Simulation summary

When a Mo_{Zr} center (next to 12 Cr, 3 Ta and 1 Zr) in Zr3TaCr8 (Cm, #8) (1 in 9) is calculated with vdW-DF-cx (remark: doubtful: it includes the strain energy of another functional's geometry), the substitutional energy is 0.50 eV. When a Ti_{Se} center (site 2 of 2) in beta-SeO2 (1 in 8) is calculated with r2SCAN+rVV10, the substitutional energy is -6.03 eV. When a S_{P} center in Rh3P2 (C222, #21) (1 in 12) is calculated with PBEsol (remark: doubtful: it relaxed to a cell whose proportions differ from the given one's by over 8%), the substitutional energy is 0.65 eV. When an Al_{Si} center (9-fold site) in Y3Pt2Si3 (Cmcm, #63) (1 in 18) is calculated with r²SCAN, the substitutional energy is 0.94 eV. When Pb substituting for Mg in MgY3O (R-3m) (1 in 7) is calculated with PET-OMAD-S (machine-learned potential), the substitutional energy is -1.16 eV. We ran HSE06 on Pt substituting for Ag (site 4 of 7) in Pd3Ag13 (Amm2) (1 in 26) (remark: doubtful: it includes the strain energy of another functional's geometry) and found that its substitutional energy is -0.09 eV. When Li substituting for Fe (site 1 of 2) in FeSi2 (Cmce) (1 in 8) is calculated with SevenNet-0 (machine-learned potential), the substitutional energy is 1.73 eV. When Ga substituting for Sn in SnGeSi2O8 (P2/m) (1 in 4) is calculated with r²SCAN, the substitutional energy is 0.33 eV.